DFT results

SiO2 (amorphous, Si:OH = 6:1, model formula Si36O75H6), reaction Si-O + HF → Si-F + H-O of one molecule with one Si-O bond, for cleavage of one 1.64 Å bond selected for a low transition-state energy, where the attacked Si has 4 O neighbors and the departing O has 2 Si neighbors, with an Si–O–Si angle of 120° by PBE0-D3(BJ) on r²SCAN+rVV10 geometries (remark: barely checked against measurements; the glass is a bond-switching model; probably about 0.2 eV too low, to judge by coupled cluster on molecules) => activation barrier (from the molecule's lowest state beside the bond) 1.06 eV
gaseous dimethylamine (HNMe2), C atom (bonded to 3 H and N; one of 2 alike), isolated molecular species by r²SCAN+rVV10 => shortest bond length C-H 1.09 Å, longest bond length C-H 1.10 Å, bond length C-N 1.45 Å
an O vacancy holding two H in amorphous Ga-Zn oxide (Ga:Zn = 1:2), mean over sites by HSE06 (remark: a learned potential made the glass; not checked against measurements) => lowest single-hop barrier (charge 0, H moves among the metals) 0.63 eV, lowest single-hop barrier (charge 0, from two H on metals to one H on metal and a hydroxyl) 1.53 eV, lowest single-hop barrier (charge 0, from two H on metals to H2) 1.54 eV
aqueous [Cu(NH3)6]²⁺ ion, geometry: octahedral, multiplicity: 2 by ωB97M-V/SMD//B3LYP-D4 with 12 explicit outer waters => total intrinsic atomic orbital charge on the outer waters 0.14 e
(101)-oriented α-cristobalite SiO2 with a single-silanol surface concentration of 4.9 × 10¹⁴ cm⁻², O atom (in C3H11HfO6Ti; bonded to H and Hf; one of 2 alike) of the adsorbed product of the step Hf-O-H* + Ti(OMe)4 → Hf-O-Ti(OMe)3* + MeOH (earlier: HfCl4 binds at O-H and loses Cl as HCl, then H2O replaces the grafted group's Cl with OH, releasing HCl (three times)), surface coverage 0.61 nm⁻² by PBEsol ΔSCF on r²SCAN+rVV10 geometries (remark: its lab check passed, but had no case like this; the product may have lower forms) => core-level O 1s binding energy (from the vacuum level of the adsorbate-free surface, calibrated to one measured line) 537.44 eV, core-level O 1s binding-energy shift (relative to the substrate's own line) -0.50 eV
the reaction Ru(acac)* + O* → Ru* + CH3C(O)2CHC(CH3)O* on Ru(10-11), acac: acetylacetonate by harmonic transition-state theory on r²SCAN+rVV10//rev-vdW-DF2 (remark: the same calculation in rev-vdW-DF2 missed its lab check on barriers; close to its periodic image, so may depend on the cell's size; the saddle is only one stage's, and another may be higher; the barrier may be too low, as DFT didn't follow the whole path; DFT didn't follow the whole path; the saddle is mainly another motion than the bond's breaking) => log10 of the forward rate constant in s⁻¹ (200 °C, per site at unit coverages) -10.1, log10 of the forward rate constant in s⁻¹ (300 °C, per site at unit coverages) -6.1, log10 of the forward rate constant in s⁻¹ (400 °C, per site at unit coverages) -3.4
lone indium adatom on monolayer MoS2 by transition-state theory on HSE06//r²SCAN+rVV10 with r²SCAN+rVV10's prefactor (remark: the same calculation in r2SCAN+rVV10 missed its lab check on barriers; only a scale, as the barrier is under 3 kT) => rate per path of hopping in the easiest direction (250 °C) 1.1e+11 s⁻¹, rate per path of hopping in the easiest direction (400 °C) 2.1e+11 s⁻¹
tetragonal MoSi2(110)/TiN(111) CSL heterointerface (Ti-terminated TiN) with interstitial C, solute coverage 1 atom per 0.71 nm², 4:9 coincidence cell, 0.1° rotation, TiN strained 0.9% and 0.6% by RPBE (remark: the same calculation in r2SCAN missed its lab check; an idealized interface, with no sites tried inside the TiN; the conductor would break within itself first) => Rice-Wang change in the work of separation per solute atom (negative if embrittling) (solute on the MoSi2 fracture surface) -0.56 eV
bare AlN(10-10), band of the symmetric N-C stretch of CH3 bonded to N (mixed with the rock of CH3 bonded to N; one mode per cell) at the reacting site after the step SiMe3(NMe2) → SiMe3* + NMe2*, 0.9 nm² cell by PBEsol (remark: not checked against measurements; the product may have lower forms) => infrared intensity (per cell, field normal to the surface) 11 km/mol
post-reactive complex for TiF4 + Al(C2H5)3 → Ti(C2H5)F3 + Al(C2H5)2F (ligand exchange, gas phase), spin-zero state by ωB97X-D3(BJ) => Ti-F distance (bond that the reaction breaks) 2.03 Å, Ti-F Mayer bond order (bond that the reaction breaks) 0.39, Al-C distance (bond that the reaction breaks) 4.09 Å, Al-C Mayer bond order (bond that the reaction breaks) 0.00, Ti-C distance (bond that the reaction forms) 2.02 Å, Ti-C Mayer bond order (bond that the reaction forms) 1.17
OH⁻ formation from gaseous SiCl3(OH) by electron-induced ion-pair dissociation, leaving SiCl3⁺ by B2GP-PLYP-D3(BJ)//ωB97X-D3(BJ) (remark: not checked against measurements) => thermochemical threshold energy at 0 K 11.56 eV
copper dialuminide (CuAl2) in I4/mcm, self-supporting film (orientation (100), thickness 0.5 nm), 5 atomic planes thick, aluminum outermost on each side, initially 1.09 Å from the aluminum plane beneath, conduction along [010] at 300 K by PBEsol on rescaled r²SCAN geometries (remark: not checked against measurements) => ballistic conductance per width (Fermi level shifted by -0.2 eV) 9.16 G₀/nm, ballistic conductance per width (Fermi level shifted by -0.1 eV) 8.96 G₀/nm, ballistic conductance per width (Fermi level shifted by +0.1 eV) 7.98 G₀/nm, ballistic conductance per width (Fermi level shifted by +0.2 eV) 7.79 G₀/nm